[DD-PBE0 on HSE06 geometries] monoclinic zirconium dioxide [P21/c, #14], Ru(Zr), charge -1, spin 1/2, about C1 symmetry, nucleus: Zr with 7 O at 2.05 to 2.27 Å, 3.17 Å from the atom with the most spin (remark: hardly checked against measurements for such a metal; the isotropic part is numerically unsure by about 3 MHz; the isotropic part lacks core polarization): a_iso(⁹¹Zr) = -12.4 MHz